Computed values

Task: estimate the PBEsol result for Mg2Ag2AsP (P4mm) (1 + 1 superlattice).
Answer: volume 18.0 Å³ per atom

Task: estimate the HSE06 result for ScInN2 (P-421m) (2 + 2 superlattice).
Answer: volume 15.6 Å³ per atom

Task: estimate the r2SCAN result for ordered Ta1.5Nb1.5Pt (R32) (1 + 1 superlattice).
Answer: volume 17.3 Å³ per atom

Q: What does PBEsol give for SrY2Se2S2 (P2) (2 + 2 superlattice)?
A: The volume is 27.8 Å³ per atom.

Q: What does PBEsol give for TlAlPSb (Pmm2)?
A: The volume is 28.1 Å³ per atom.

Task: estimate the PBEsol result for ordered Si0.5Ge0.5 (P2_1) (4 + 4 superlattice).
Answer: volume 19.1 Å³ per atom

Task: estimate the PET-MAD-S 1.6 (machine-learned potential) result for Sc3Pt2 (P-3m1).
Answer: volume 20.3 Å³ per atom

Task: estimate the r2SCAN result for TaCoIr (Pmmm) (1 + 1 superlattice).
Answer: volume 14.0 Å³ per atom

Task: estimate the PBEsol result for Mo2CoNi (I4/mmm).
Answer: volume 12.6 Å³ per atom

Q: What does r2SCAN give for LaYAl2O6 (P4/mmm) (1 + 1 superlattice)?
A: The volume is 10.4 Å³ per atom.

Task: estimate the PET-OMAD-S (machine-learned potential) result for Hg4SrAs2 (R-3m).
Answer: volume 24.1 Å³ per atom

Task: estimate the SevenNet-0 (machine-learned potential) result for CaRu2Ni3 (P6/mmm).
Answer: volume 14.9 Å³ per atom

Task: estimate the r2SCAN result for BaSrMgZnSi2 (Pm) (2 + 2 superlattice).
Answer: volume 25.8 Å³ per atom

Q: What does r2SCAN give for Be4CoAl (F-43m)?
A: The volume is 8.7 Å³ per atom.

Q: What does PET-OMat-S (machine-learned potential) give for RhPt2Ga2 (Cmmm)?
A: The volume is 15.3 Å³ per atom.

Q: What does PBEsol give for Sr2MgZnN (P4/mmm)?
A: The volume is 23.3 Å³ per atom.

Task: estimate the r2SCAN result for RhSnS (P2_1/c).
Answer: volume 18.8 Å³ per atom

Task: estimate the PET-MAD-S 1.6 (machine-learned potential) result for Sr2CdNBi (P4/mmm).
Answer: volume 25.4 Å³ per atom

Task: estimate the r2SCAN result for CoNiInSb (Pmn2_1).
Answer: volume 16.9 Å³ per atom

Q: What does PET-MAD-S 1.6 (machine-learned potential) give for TiNb (P-6m2) (1 + 1 superlattice)?
A: The volume is 18.1 Å³ per atom.

Task: estimate the PET-OMAD-S (machine-learned potential) result for BaCaCuZn4Ge3 (Pmm2) (1 + 1 superlattice).
Answer: volume 19.2 Å³ per atom

Task: estimate the PET-OMAD-S (machine-learned potential) result for Ti6AgAu (Pm-3) (1 + 1 superlattice).
Answer: volume 16.1 Å³ per atom

Q: What does PET-MAD-S 1.6 (machine-learned potential) give for Sc2SeSF2 (P4mm) (1 + 1 superlattice)?
A: The volume is 14.5 Å³ per atom.

Task: estimate the rev-vdW-DF2 result for ZrTaNbMoS8 (Pm) (2 + 2 superlattice).
Answer: volume 19.7 Å³ per atom